Simulation summary

[HSE06] MgHfO3 [R-3]: calculated smallest direct gap = 6.78 eV
[HSE06] double perovskite OsPr2LiO6 (remark: 4f levels left out): calculated smallest direct gap = 2.42 eV
[HSE06] SnMgCu2Te4 [I-4]: calculated smallest direct gap = 0.80 eV, calculated band gap with SOC = 0.50 eV
[HSE06] Cs3PrSb2O6 [P-3m1] (remark: 4f levels left out): calculated smallest direct gap = 3.94 eV
[r²SCAN] UNd6O12 [R-3] (remark: 4f levels left out): calculated smallest direct gap = 2.04 eV
[HSE06] SrLiN [P4_2/mmc]: calculated smallest direct gap = 1.74 eV, calculated band gap with SOC = 1.14 eV
[HSE06] Mg2SrAs2 [P-3m1]: calculated smallest direct gap = 2.32 eV
[HSE06] Li2Mg3Cl8 [R-3m]: calculated smallest direct gap = 6.55 eV